fluorinated wurtzite ZnO(10-10), with 11.9 F per nm², surface Zn atom (bonded to 3 F and O, and to Cl of the adsorbate; 1.4 Å below the adsorbate-free surface's top heavy atom) beside intact adsorbed HfCl4, coverage 0.75 per nm² by HSE06 ΔSCF on r2SCAN+rVV10 geometries (remark: its lab check passed, but had no case like this; the surface is metastable, as it has a lower form; at best metastable, as a reacted form is lower; a bond of the surface opens) -> core-level Zn 2p3/2 binding-energy shift (relative to the substrate's own line) 0.47 eV